K1 Mn7 O12 (Im-3, No. 204) | r2SCAN | shear modulus μ 92 GPa | modulus of elasticity in tension 241 GPa
Te4 Tl1 Y1 (P4/nbm, No. 125) | r2SCAN+rVV10 | shear modulus μ 20 GPa | modulus of elasticity in tension 52 GPa